Simulation summary

| Crystal | Space group | Theory | Result |
|---|---|---|---|
| monoclinic Ba3Sr6Mg6Cu6As4P8 | C2/m | the study of doping limits (r2SCAN, against HSE06's band edges) | p-type doping limit above the valence-band top -0.80 eV; n-type doping limit below the conduction-band bottom 0.46 eV |
| rhombohedral ZnIn2SnO6 | R3 | DFT (r2SCAN) | energy of formation -1.77 eV/atom |